Computed values

compound  symmetry  case  functional  remark  result
Au2Cs2KP2Rb  Pm, #6  -  r²SCAN  -  mean distance from Cs to its 15 nearest neighbours 3.859 Å; mean distance from K to its 15 nearest neighbours 3.871 Å
H6RhY  R-3m, #166  -  r²SCAN  -  elastic constant C13 45.49 GPa; elastic constant C33 135.6 GPa; elastic constant C44 37.70 GPa; Poisson's ratio (Hill average) 0.254; longitudinal speed of sound in a polycrystal 5.410 km/s; transverse speed of sound in a polycrystal 3.108 km/s
NbPtTa  Fmmm, #69  -  r2SCAN+rVV10  -  volume 17.5 Å³/atom
V4C3  Cmmm  -  r²SCAN  -  phonon-limited resistivity at 300 K 29.9 μΩ cm
zinc gallate  Cmcm, #63  -  r2SCAN+D3(BJ)-ATM  -  energy of formation -1.88 eV/atom
CaF6NaY  P3, #143  -  r²SCAN  -  mean electron mass 0.61 m_e
As4AuZr2  P-4m2, #115  keeping the Zr2CuAs4 lattice  PET-OMat-S (machine-learned potential)  without LO-TO splitting  top optical phonon 235 cm-1
HfS6TiZr  Cm, #8  -1.2% [010] uniaxial strain  r2SCAN+D3(BJ)  -  longest distance from Zr to its first shell of neighbours 2.583 Å; mean transverse strain 0.224 %